- *HCOOH + *I → *HCOO + *HI on Mo(110): harmonic transition-state theory on r2SCAN+rVV10//rev-vdW-DF2 (remark: the same calculation in rev-vdW-DF2 missed its lab check on barriers) log10 of the forward reaction rate per site in s⁻¹ at unit coverages and 200 °C -0.7, log10 of the forward reaction rate per site in s⁻¹ at unit coverages and 300 °C 1.7, log10 of the forward reaction rate per site in s⁻¹ at unit coverages and 400 °C 3.3, log10 of the reverse reaction rate per site in s⁻¹ at unit coverages and 300 °C 12.6
- N–O bond scission of NO* to N* + O* over the Al/Rh termination of RhAl(110): harmonic transition-state theory on optB88-vdW//rev-vdW-DF2 (remark: the same calculation in rev-vdW-DF2 missed its lab check on barriers) log10 of the forward rate constant in s⁻¹ at 200 °C 9.5, log10 of the forward rate constant in s⁻¹ at 300 °C 10.0, log10 of the forward rate constant in s⁻¹ at 400 °C 10.3, log10 of the reverse reaction rate per site in s⁻¹ at unit coverages and 300 °C -10.8